Re3Ru (Imm2, #44) by DFT-PBEsol => volume per atom 14.2 Å^3/atom
LuCr2AlO6 (R3, #146) by MACE-MPA-0+D3(BJ) (machine-learned potential) => volume per atom 10.5 Å^3/atom